Crystal & Space group & System & Theory & Remark & Result \\
\hline
cubic Pb₃SnO & #221 & - & r²SCAN & - & volume per atom 25.7 Å^3/atom \\
monoclinic W₃GeSi₅ & #8 & - & TPSS & doubtful: it includes the strain energy of another functional's geometry & formation enthalpy -0.33 eV/atom \\
hexagonal Rb₄PBr & #187 & - & PET-MAD-S 1.6 (machine-learned potential) & - & volume per atom 37.7 Å^3/atom \\
W3Mo5N8 & P-6m2 & +0.75% uniaxial strain along [0001] & PET-OMAD-S (machine-learned potential) & - & volume per atom 9.9 Å^3/atom \\
tetragonal RuAl₂ & #139 & - & r²SCAN & - & bulk modulus B 185 GPa \\
trigonal SnSi₂CGe₂ & #156 & - & PBE & - & formation enthalpy 0.55 eV/atom \\
cubic Pt₃Al & #221 & fixed Pt₃Ga cell & PBE & - & bulk modulus B 205 GPa \\
monoclinic ScBN₂ & #12 & - & rev-vdW-DF2 & - & D_calc 3.782 g/cm³; average nearest-neighbor distance 1.651 Å; unit-cell edge length a 11.18 Å; cell parameter along the b axis 2.696 Å; length of lattice vector c 5.429 Å; cell angle beta (conventional cell) 116.0 degrees \\